Crystal  Method  Remark  Result
gaseous Te(NCO)2  PBE0-D3(BJ)  -  dipole moment of the molecule, μ 2.61 D; orbital energy of the HOMO -6.73 eV; theoretical E$_{LUMO}$ − E$_{HOMO}$ 4.30 eV; zero-point vibrational energy (ZPVE) 68.5 kJ mol⁻¹; standard-state entropy at 298 K 384 J/(mol K); ω of the strongest IR band (harmonic) 2297 cm⁻¹
the reaction CHCHC* → C2H2* + C* on Ni/Si-terminated NiSi(111)  r²SCAN+rVV10//rev-vdW-DF2  not checked against measurements; the surface itself rearranges  reaction energy with each species adsorbed separately 0.05 eV